Calculations on a Zn atom (neighbours O at 1.92, 1.94, 1.97 and 2.01 Å; nearest metal Zn at 2.72 Å) in amorphous form of InGaZnO4 (no defects, quench #3) with r2SCAN ΔSCF (remark: not checked against measurements; a learned potential made the glass) yield a core-level Zn 2p binding-energy shift (relative to its element's mean in the defect-free film) of 0.21 eV.